Computed values

crystal; symmetry; case; theory; remark; surface energy per unit area [J/m²]
SrGa5; P6/mmm; (11-20) surface, 9.1 Å film; HSE06 hybrid DFT; doubtful: it includes the strain energy of another functional's geometry; 0.6